{"compound": "wurtzite AlN", "system": "Si(Al)-V(N), charge -3, spin 1/2, about Cs symmetry, nucleus: Si with 3 Al at 2.32 to 2.35 Å and 2 N at 2.65 to 2.66 Å, part of the defect and with the most spin", "method": "PBEsol on HSE06 geometries", "remark": "the isotropic part lacks core polarization", "Si-29 contact hyperfine constant [MHz]": -831, "anisotropic HF interaction constant b for ²⁹Si (defined by A∥ = a + 2b) [MHz]": -28.1}
{"compound": "surface-hydroxylated m-HfO2(-111), θ(terminal OH) = 2.3 nm⁻², θ(bridging OH) = 2.3 nm⁻²", "system": "etch step HF(g) → F (on 1 Hf) + H (on 1 O), with the surface's H-O formed, and O-H parted (HF splitting its H-F bond, starting over Hf and O), simulation cell with a 1.31 nm² cross-section parallel to the surface", "method": "RPBE//r²SCAN+rVV10", "remark": "not checked against measurements", "ΔE_rxn (separated reactants → product) [eV]": -1.17}
{"compound": "Y at the fcc Cu Σ5 (310)[001] symmetric tilt GB", "system": "solute on the Cu site 1.6 Å away from the interface plane, boundary area of 0.81 nm² per solute atom", "method": "r2SCAN", "remark": "this method missed its lab check", "segregation energy relative to a substitutional site in bulk Cu (negative = favorable segregation) [eV]": -1.38}
{"compound": "aqueous Si-Ge scission with OH⁻ as the etching species (SiH2(GeH3)-GeH3 cluster for SiGe)", "system": "1 M etchant, 2 more waters treated explicitly, associative channel", "method": "ωB97M-V/SMD//B3LYP-D4", "remark": "this method missed its lab check; ωB97M-V's barriers for Ge and SiGe are far above those from measured etch rates", "in vacuo electronic energy contribution to the free energy of activation at 25 °C [kJ/mol]": -98.1, "implicit solvation term in ΔG‡ (25 °C) [kJ/mol]": 83.8, "ZPE part of the Gibbs barrier (25 °C) [kJ/mol]": 7.8, "finite-temperature enthalpy correction to the Gibbs free energy barrier (without ZPVE) at 25 °C [kJ/mol]": 0.3, "−TΔS contribution to ΔG‡ at 25 °C [kJ/mol]": 47.6}